First-principles data

With r2SCAN, we obtain for Hf3Ru4Ge (space group Pmmm) an avg. Bader charge (Hf) of 1.62 e, an avg. Bader charge (Ru) of -1.22 e and an avg. Bader charge (Ge) of 0.01 e.
With r²SCAN+U, we obtain for Sr$_{7}$CaCo$_{2}$Fe$_{6}$O$_{24}$ (space group Amm2) an avg. Bader charge (Sr) of 1.63 e, an avg. Bader charge (Ca) of 1.65 e, an avg. Bader charge (Co) of 1.78 e, an avg. Bader charge (Fe) of 1.97 e and an avg. Bader charge (O) of -1.18 e.
With r2SCAN, we obtain for Y$_{2}$NiIrZn (space group Imm2) an avg. Bader charge (Y) of 1.60 e, an avg. Bader charge (Ni) of -0.96 e, an avg. Bader charge (Ir) of -1.98 e and an avg. Bader charge (Zn) of -0.27 e.
With r²SCAN+U, we obtain for CaLaMnNbO$_{6}$ (space group Pc) an avg. Bader charge (Ca) of 1.61 e, an avg. Bader charge (La) of 2.15 e, an avg. Bader charge (Mn) of 1.55 e, an avg. Bader charge (Nb) of 2.82 e and an avg. Bader charge (O) of -1.35 e.
With r²SCAN+U+rVV10, we obtain for ScCrCl$_{6}$ (space group C2) an avg. Bader charge (Sc) of 2.01 e, an avg. Bader charge (Cr) of 1.66 e and an avg. Bader charge (Cl) of -0.61 e.
With r2SCAN, we obtain for LuCu$_{6}$O$_{8}$ (space group Fm$\bar{3}$m) an avg. Bader charge (Lu) of 2.24 e, an avg. Bader charge (Cu) of 1.12 e and an avg. Bader charge (O) of -1.12 e.
Calculations on Cs2Y2PaSe6 (space group C2/m) with r²SCAN+rVV10 yield an avg. Bader charge (Cs) of 0.81 e, an avg. Bader charge (Y) of 1.97 e, an avg. Bader charge (Pa) of 2.12 e and an avg. Bader charge (Se) of -1.28 e.
With r²SCAN+rVV10, we obtain for Rb2Nb2P2S11 (space group P21/m) an avg. Bader charge (Rb) of 0.85 e, an avg. Bader charge (Nb) of 1.75 e, an avg. Bader charge (P) of 1.66 e and an avg. Bader charge (S) of -0.78 e.
Calculations on Y$_{3}$ZnC$_{3}$ (space group Pmma) with r²SCAN+rVV10 yield an avg. Bader charge (Y) of 1.75 e, an avg. Bader charge (Zn) of -0.90 e and an avg. Bader charge (C) of -1.45 e.
With r2SCAN, we obtain for Sc$_{4}$Zr$_{2}$Sn$_{3}$C$_{3}$ (space group C2/c) an avg. Bader charge (Sc) of 1.61 e, an avg. Bader charge (Zr) of 1.69 e, an avg. Bader charge (Sn) of -1.04 e and an avg. Bader charge (C) of -2.24 e.
With r2SCAN, we obtain for CaGaAl (space group C2/m) an avg. Bader charge (Ca) of 1.32 e, an avg. Bader charge (Ga) of -1.52 e and an avg. Bader charge (Al) of 0.20 e.
With r2SCAN, we obtain for Y2PaMoO8 (space group Cmmm) an avg. Bader charge (Y) of 2.27 e, an avg. Bader charge (Pa) of 2.97 e, an avg. Bader charge (Mo) of 2.62 e and an avg. Bader charge (O) of -1.27 e.
With r2SCAN, we obtain for Ca$_{16}$Mg$_{3}$Sn$_{13}$ (space group Amm2) an avg. Bader charge (Ca) of 1.33 e, an avg. Bader charge (Mg) of 1.43 e and an avg. Bader charge (Sn) of -1.96 e.
With r2SCAN, we obtain for Sr3Cu2Sn4 (space group C2/m) an avg. Bader charge (Sr) of 1.41 e, an avg. Bader charge (Cu) of -0.51 e and an avg. Bader charge (Sn) of -0.80 e.
With r2SCAN, we obtain for IrPdZn$_{4}$ (space group C2/m) an avg. Bader charge (Ir) of -0.95 e, an avg. Bader charge (Pd) of -0.59 e and an avg. Bader charge (Zn) of 0.39 e.
Calculations on Pd$_{2}$ZrAl (space group P4/mmm) with r2SCAN yield an avg. Bader charge (Pd) of -1.57 e, an avg. Bader charge (Zr) of 1.30 e and an avg. Bader charge (Al) of 1.84 e.
With r²SCAN+U, we obtain for AcCuIrO5 (space group P-1) an avg. Bader charge (Cu) of 1.12 e, an avg. Bader charge (Ac) of 2.36 e, an avg. Bader charge (Ir) of 2.04 e and an avg. Bader charge (O) of -1.10 e.
Calculations on Rb$_{3}$Y$_{2}$PuO$_{6}$ (space group C2/m) with r²SCAN+U yield an avg. Bader charge (Rb) of 0.80 e, an avg. Bader charge (Y) of 2.17 e, an avg. Bader charge (Pu) of 2.01 e and an avg. Bader charge (O) of -1.46 e.
With r2SCAN, we obtain for Gd3(SeO3)4F (space group P63mc) an avg. Bader charge (Gd) of 2.30 e, an avg. Bader charge (Se) of 2.08 e, an avg. Bader charge (O) of -1.20 e and an avg. Bader charge (F) of -0.81 e.
Calculations on LuAg$_{2}$ (space group I4/mmm) with r2SCAN yield an avg. Bader charge (Lu) of 1.62 e and an avg. Bader charge (Ag) of -0.81 e.
Calculations on LaMg$_{2}$CuAu$_{4}$ (space group R$\bar{3}$m) with r2SCAN yield an avg. Bader charge (La) of 1.69 e, an avg. Bader charge (Mg) of 1.59 e, an avg. Bader charge (Cu) of 0.21 e and an avg. Bader charge (Au) of -1.27 e.
With r2SCAN, we obtain for Ca$_{2}$Hg (space group Pnma) an avg. Bader charge (Ca) of 1.27 e and an avg. Bader charge (Hg) of -2.54 e.
Calculations on LaYNi2Si2 (space group P-3m1) with r2SCAN yield an avg. Bader charge (La) of 1.48 e, an avg. Bader charge (Y) of 1.76 e, an avg. Bader charge (Ni) of -0.90 e and an avg. Bader charge (Si) of -0.72 e.
With r2SCAN, we obtain for Mg5Si3 (space group I4/mcm) an avg. Bader charge (Mg) of 1.53 e and an avg. Bader charge (Si) of -2.55 e.